Cu2ZnSiS2Se2 (Fmm2, #42), (001) biaxial strain, ε = -2% by r²SCAN (remark: without LO-TO splitting) -> top zone-centre optical mode 472 cm-1
Hf2TiSe6 (R-3), +1.5% biaxial strain in the (0001) plane by rVV10 (remark: without LO-TO splitting) -> top zone-centre optical mode 219 cm-1
Ca2CoNiIn4 (Amm2), on the lattice of Ca2NiAuIn4 by MACE-MPA-0 (machine-learned potential) (remark: without LO-TO splitting) -> top zone-centre optical mode 153 cm-1
HfNbSn (I4mm, #107) by PET-OMat-S (machine-learned potential) (remark: without LO-TO splitting) -> top zone-centre optical mode 181 cm-1
CsRbCd2P2 (P4mm, #99), (001) biaxial strain, ε = -0.8% by HSE (remark: without LO-TO splitting) -> top zone-centre optical mode 251 cm-1
PdSb2 (palladium diantimonide) (Pnnm, #58), uniaxial strain ∥ [010]: +2.4% by HSE (remark: without LO-TO splitting) -> top zone-centre optical mode 199 cm-1
NiInSn (I4/mmm, #139) by HSE (remark: without LO-TO splitting) -> top zone-centre optical mode 190 cm-1
Bi2OS2 (Ibam, #72), shear strain of +3% between the [100] and [001] directions by r²SCAN (remark: without LO-TO splitting) -> top zone-centre optical mode 449 cm-1
BaPtBiO6 (P312), -1% uniaxial strain along [11-20] by r²SCAN (remark: without LO-TO splitting) -> top zone-centre optical mode 638 cm-1
MgPbHg2S4 (Cm, #8), in the unit cell of MgCdHg2S4 by SevenNet-l3i5 (machine-learned potential) (remark: without LO-TO splitting) -> top zone-centre optical mode 379 cm-1
HfNbTa2Ge2 (Cmcm, #63), P = 10 GPa by PET-MAD-S 1.6 (machine-learned potential) (remark: without LO-TO splitting) -> top zone-centre optical mode 288 cm-1
Mg3SnSe4 (P4/mmm, #123), in the unit cell of Mg3SnS4 by HSE (remark: without LO-TO splitting) -> top zone-centre optical mode 328 cm-1